Compound & Symmetry & System & Theory & Remark & Result \\
\hline
Bi3SbS3 & P21/m & -1% isotropic strain within the (100) plane & r²SCAN & - & computed minimum direct energy gap 0.939 eV \\
KNaBeGeBr6 & R3 & - & PBEsol & - & enthalpy of formation -1.24 eV atom⁻¹ \\
Sr9Cd4Bi9 & Pbam & +2% isotropic strain within the (010) plane & MGGAC & - & density of states N(E) averaged over approximately EF ± 0.4 eV 0.287 states/eV per atom \\
Ga5AlP2Sb4 & C2 & -2.4% isotropic strain within the (001) plane & LDA & - & computed minimum direct energy gap 0.445 eV \\
Co2AgCu & P4mm & - & HSE06 & - & total magnetic moment per atom 1.01 μB/atom \\
Rb3SeO4F & I4/mcm & - & PBEsol & - & electron effective mass 0.57 mₑ \\
Ni2AgCu3 & P4/mmm & - & PET-OMat-S (machine-learned potential) & - & lowest optical-branch frequency at the BZ center (negative for an imaginary mode) 82.85 cm^-1 \\
La3Au3Bi2AsH3 & R3 & - & HSEsol & doubtful & electron effective mass 0.88 mₑ \\
RbScGaF7 & Amm2 & - & SCAN & - & computed energy band gap 5.71 eV \\
AuH4WNTe4 & I-4 & - & r2SCAN+D3(BJ) & - & atomic volume 21.2 Å3/atom \\
IrGe & Pnma & +1.8% shear deformation between [100] and [001] & SevenNet-0 (machine-learned potential) & - & strain energy 0.669 meV per atom; shear stress 0.763 GPa \\
Pt2Ni3Al5 & C2/m & -1.5% isotropic strain within the (001) plane & r²SCAN & doubtful & maximum first-shell bond length around nickel 2.964 Å \\
iridium diboride (IrB2) & Pmmn & pressure: 15 GPa & LDA (VWN) & - & density of states N(E) averaged over approximately EF ± 0.2 eV 0.260 states/eV per atom \\
MgMo5Te8 & F-43m & - & B1WC & - & atomic volume 25.8 Å3/atom \\
Hf2PdO & Cmcm & - & HSE06 & - & atomic volume 15.0 Å3/atom \\
Ti3NbO8 & Cmmm & - & HSE06 & doubtful: it includes the strain energy of another functional's geometry & enthalpy of formation -2.78 eV atom⁻¹ \\